Computed values

Task: estimate the LAK on r²SCAN geometries result for an O atom (bonded to 2 Ga and 1 Zn; 3.57 Å from the defect) at an O vacancy (charge +2; the missing O was bonded to 1 In, 2 Ga and 1 Zn; nearest metals Ga at 1.9 Å, Zn at 2.2 Å, In at 2.3 Å, Ga at 2.4 Å and Ga at 3.5 Å) in amorphous indium gallium zinc oxide with an atomic ratio of In:Ga:Zn = 1:4:1 (remark: such values missed their lab check; a learned potential made the glass; includes a lasting rearrangement of the glass).
Answer: nuclear quadrupole coupling constant C_Q of ¹⁷O 3.63 MHz

Q: What does LAK on r²SCAN geometries give for an O atom (bonded to 3 Ga; 3.69 Å from the defect) (the lower in coupling of 2 such) at interstitial H (charge +1; as a hydroxyl; nearest metals Zn at 2.3 Å, Ga at 2.4 Å, Zn at 2.5 Å, Ga at 2.7 Å and Ga at 3.2 Å) in amorphous Ga-Zn oxide (Ga:Zn = 2:1) (remark: such values missed their lab check; a learned potential made the glass; includes a lasting rearrangement of the glass)?
A: The nuclear quadrupole coupling constant C_Q of ¹⁷O is 4.66 MHz.

Q: What does DFT (r2SCAN) give for an O atom (bonded to 4 In; 3.89 Å from the defect) at interstitial H (charge +1; as a hydroxyl; nearest metals In at 2.6 Å, In at 2.6 Å, In at 2.6 Å, In at 2.7 Å and In at 2.8 Å) in amorphous form of In₂O₃ (remark: such values missed their lab check; a learned potential made the glass)?
A: The nuclear quadrupole coupling constant C_Q of ¹⁷O is 2.04 MHz and the quadrupole asymmetry parameter η is 0.83.

Q: What does LAK on r²SCAN geometries give for an O atom (bonded to 1 In and 2 Ga at 1.82 to 2.11 Å) in amorphous indium gallium zinc oxide with an atomic ratio of In:Ga:Zn = 1:3:2 (pristine structure from quench run 6) (remark: such values missed their lab check; a learned potential made the glass)?
A: The nuclear quadrupole coupling constant C_Q of ¹⁷O is 3.85 MHz.

Task: estimate the LAK on r²SCAN geometries result for an O atom (bonded to 2 In and 1 Ga; 2.64 Å from the defect) at an O vacancy holding one H (charge -1; as H on metal; the missing O was bonded to 3 In and 1 Ga; nearest metals Ga at 1.5 Å, In at 2.4 Å, In at 2.4 Å, In at 2.5 Å and Ga at 3.6 Å) in amorphous indium gallium oxide with an atomic In:Ga ratio of 1:1 (remark: such values missed their lab check; a learned potential made the glass; it may ionize in a larger cell; metals trap two of the electrons, and in HSE06 such forms are almost never as stable as charge +1).
Answer: nuclear quadrupole coupling constant C_Q of ¹⁷O 4.61 MHz

Task: estimate the HSE06 on r²SCAN geometries result for an O atom (bonded to 1 In, 1 Ga and 1 Zn; 2.54 Å from the defect) at interstitial H (charge -1; as H on metal; nearest metals Zn at 1.8 Å, In at 1.8 Å, In at 2.7 Å, Zn at 3.3 Å and Zn at 3.3 Å) in amorphous indium gallium zinc oxide with an atomic ratio of In:Ga:Zn = 3:2:1 (remark: such values missed their lab check; a learned potential made the glass; usually not the lowest form at this charge).
Answer: nuclear quadrupole coupling constant C_Q of ¹⁷O 5.47 MHz

Q: What does r²SCAN with semicore states give for an O atom (bonded to 1 In and 2 Ga at 1.83 to 2.11 Å) in amorphous indium gallium zinc oxide with an atomic ratio of In:Ga:Zn = 2:3:1 (pristine structure from quench run 4) (remark: such values missed their lab check; a learned potential made the glass)?
A: The nuclear quadrupole coupling constant C_Q of ¹⁷O is 6.57 MHz.

Task: estimate the r²SCAN with semicore states result for an O atom (bonded to 2 In and 2 Zn at 2.06 to 2.13 Å) in amorphous indium zinc oxide with an atomic In:Zn ratio of 1:2 (pristine structure from quench run 6) (remark: such values missed their lab check; a learned potential made the glass).
Answer: nuclear quadrupole coupling constant C_Q of ¹⁷O 1.75 MHz

Task: estimate the LAK on r²SCAN geometries result for an O atom (bonded to 1 Ga and 2 Zn at 1.85 to 2.05 Å) in amorphous gallium zinc oxide with an atomic Ga:Zn ratio of 1:5 (pristine structure from quench run 4) (remark: such values missed their lab check; a learned potential made the glass).
Answer: nuclear quadrupole coupling constant C_Q of ¹⁷O 3.82 MHz

Q: What does DFT (r2SCAN) give for an O atom (bonded to 4 In; 3.70 Å from the defect) at an O vacancy (charge 0; the missing O was bonded to 4 In; nearest metals In at 1.9 Å, In at 2.2 Å, In at 2.3 Å, In at 2.7 Å and In at 3.9 Å) in amorphous indium gallium zinc oxide with an atomic ratio of In:Ga:Zn = 4:1:1 (remark: such values missed their lab check; a learned potential made the glass; the sign means little, as η is near 1)?
A: The nuclear quadrupole coupling constant C_Q of ¹⁷O is 1.64 MHz and the quadrupole asymmetry parameter η is 0.94.

Task: estimate the DFT (r2SCAN) result for an O atom (bonded to 2 Ga and 1 Zn; 2.67 Å from the defect) at an O vacancy (charge 0; the missing O was bonded to 1 In, 1 Ga and 1 Zn; nearest metals Ga at 1.6 Å, In at 1.6 Å, Zn at 2.0 Å, In at 3.3 Å and Zn at 3.4 Å) in amorphous indium gallium zinc oxide with an atomic ratio of In:Ga:Zn = 2:1:2 (remark: such values missed their lab check; a learned potential made the glass).
Answer: nuclear quadrupole coupling constant C_Q of ¹⁷O 4.38 MHz and quadrupole asymmetry parameter η 0.46

Q: What does DFT (r2SCAN) give for an O atom (bonded to 2 In and 1 Ga; to 1 In and 2 Ga without the defect; 2.75 Å from the defect) at an O vacancy holding one H (charge -1; as H on metal; the missing O was bonded to 2 In and 2 Ga; nearest metals Ga at 1.8 Å, In at 2.3 Å, In at 2.6 Å, Ga at 3.4 Å and Ga at 3.5 Å) in amorphous indium gallium oxide with an atomic In:Ga ratio of 3:1 (remark: such values missed their lab check; a learned potential made the glass; the structure isn't a minimum in HSE06; it may ionize in a larger cell; metals trap two of the electrons, and in HSE06 such forms are almost never as stable as charge +1; includes a lasting rearrangement of the glass)?
A: The nuclear quadrupole coupling constant C_Q of ¹⁷O is 5.64 MHz and the quadrupole asymmetry parameter η is 0.86.

Task: estimate the DFT (r2SCAN) result for an O atom (bonded to 1 In and 2 Ga; 2.88 Å from the defect) at an O vacancy (charge 0; the missing O was bonded to 1 In and 2 Ga; nearest metals Ga at 1.4 Å, In at 1.7 Å, Ga at 2.6 Å, Ga at 3.5 Å and Ga at 3.5 Å) in amorphous indium gallium oxide with an atomic In:Ga ratio of 1:5 (remark: such values missed their lab check; a learned potential made the glass; includes a lasting rearrangement of the glass).
Answer: nuclear quadrupole coupling constant C_Q of ¹⁷O 5.25 MHz and quadrupole asymmetry parameter η 0.54

Task: estimate the LAK on r²SCAN geometries result for an O atom (bonded to 3 Ga at 1.84 to 1.97 Å) (the lower in coupling of 2 such) in amorphous Ga2O3 (defect-free, quenched sample 7) (remark: such values missed their lab check; a learned potential made the glass).
Answer: nuclear quadrupole coupling constant C_Q of ¹⁷O 5.17 MHz

Task: estimate the r²SCAN with semicore states result for an O atom (bonded to 3 Ga at 1.83 to 1.93 Å) (the higher in coupling of 2 such) in amorphous gallium zinc oxide with an atomic Ga:Zn ratio of 5:1 (pristine structure from quench run 8) (remark: such values missed their lab check; a learned potential made the glass).
Answer: nuclear quadrupole coupling constant C_Q of ¹⁷O 5.62 MHz

Q: What does DFT (r2SCAN) give for an O atom (bonded to 3 In and 1 Ga; 3.70 Å from the defect) at an O vacancy (charge +2; the missing O was bonded to 4 In; nearest metals In at 2.2 Å, In at 2.3 Å, In at 2.3 Å, In at 2.5 Å and In at 3.6 Å) in amorphous indium gallium oxide with an atomic In:Ga ratio of 2:1 (remark: such values missed their lab check; a learned potential made the glass; the sign means little, as η is near 1)?
A: The nuclear quadrupole coupling constant C_Q of ¹⁷O is -1.10 MHz and the quadrupole asymmetry parameter η is 0.90.

Q: What does DFT (r2SCAN) give for an O atom (bonded to 3 In and 1 Ga; to 2 In and 1 Ga without the defect; 2.40 Å from the defect) at interstitial H (charge -1; as a hydroxyl; nearest metals Ga at 2.4 Å, Ga at 2.4 Å, In at 3.0 Å, In at 3.0 Å and Zn at 3.3 Å) in amorphous indium gallium zinc oxide with an atomic ratio of In:Ga:Zn = 3:1:1 (remark: such values missed their lab check; a learned potential made the glass; metals trap two of the electrons, and in HSE06 such forms are almost never as stable as charge +1; includes a lasting rearrangement of the glass)?
A: The nuclear quadrupole coupling constant C_Q of ¹⁷O is 2.90 MHz and the quadrupole asymmetry parameter η is 0.26.

Q: What does HSE06 on r²SCAN geometries give for an O atom (bonded to 3 In and 1 Zn; 3.25 Å from the defect) at interstitial H (charge +1; as a hydroxyl; nearest metals Zn at 2.4 Å, Zn at 2.5 Å, In at 2.6 Å, Zn at 2.6 Å and Zn at 3.0 Å) in amorphous indium zinc oxide with an atomic In:Zn ratio of 2:1 (remark: such values missed their lab check; a learned potential made the glass)?
A: The nuclear quadrupole coupling constant C_Q of ¹⁷O is 1.67 MHz.

Task: estimate the DFT (r2SCAN) result for an O atom (bonded to 1 In, 2 Ga and 1 Zn; 3.14 Å from the defect) at interstitial H (charge -1; as a hydroxyl; nearest metals Zn at 2.2 Å, Ga at 2.2 Å, In at 2.7 Å, Zn at 2.8 Å and Ga at 3.1 Å) in amorphous In-Ga-Zn oxide (In:Ga:Zn = 1:2:1) (remark: such values missed their lab check; a learned potential made the glass; metals trap two of the electrons, and in HSE06 such forms are almost never as stable as charge +1).
Answer: nuclear quadrupole coupling constant C_Q of ¹⁷O 2.26 MHz and quadrupole asymmetry parameter η 0.47

Q: What does LAK on r²SCAN geometries give for an O atom (bonded to 1 In and 3 Zn at 1.95 to 2.09 Å) in amorphous indium gallium zinc oxide with an atomic ratio of In:Ga:Zn = 5:1:6 (pristine structure from quench run 7) (remark: such values missed their lab check; a learned potential made the glass)?
A: The nuclear quadrupole coupling constant C_Q of ¹⁷O is 1.70 MHz.

Task: estimate the HSE06 on r²SCAN geometries result for an O atom (bonded to 1 In and 2 Ga; to 2 In and 1 Ga without the defect; 1.54 Å from the defect) at an O vacancy (charge +2; the missing O was bonded to 3 Ga; nearest metals Ga at 2.1 Å, Ga at 2.4 Å, Ga at 2.5 Å, In at 3.2 Å and Ga at 3.3 Å) in amorphous In-Ga oxide (In:Ga = 1:2) (remark: such values missed their lab check; a learned potential made the glass).
Answer: nuclear quadrupole coupling constant C_Q of ¹⁷O 5.29 MHz

Q: What does r²SCAN with semicore states give for an O atom (bonded to 1 In and 3 Zn at 1.93 to 2.12 Å) in amorphous indium gallium zinc oxide with an atomic ratio of In:Ga:Zn = 2:1:3 (pristine structure from quench run 6) (remark: such values missed their lab check; a learned potential made the glass)?
A: The nuclear quadrupole coupling constant C_Q of ¹⁷O is 1.08 MHz.

Task: estimate the DFT (r2SCAN) result for an O atom (bonded to 2 In and 2 Zn; 3.97 Å from the defect) at interstitial H (charge -1; as a hydroxyl; nearest metals Zn at 2.5 Å, Zn at 2.7 Å, Zn at 2.8 Å, Zn at 2.8 Å and Ga at 3.0 Å) in amorphous indium gallium zinc oxide with an atomic ratio of In:Ga:Zn = 1:1:4 (remark: such values missed their lab check; a learned potential made the glass; metals trap two of the electrons, and in HSE06 such forms are almost never as stable as charge +1; the sign means little, as η is near 1).
Answer: nuclear quadrupole coupling constant C_Q of ¹⁷O 3.42 MHz and quadrupole asymmetry parameter η 0.90

Q: What does LAK on r²SCAN geometries give for an O atom (bonded to 4 Zn at 1.93 to 2.07 Å) in amorphous indium zinc oxide with an atomic In:Zn ratio of 1:5 (pristine structure from quench run 5) (remark: such values missed their lab check; a learned potential made the glass)?
A: The nuclear quadrupole coupling constant C_Q of ¹⁷O is 2.40 MHz.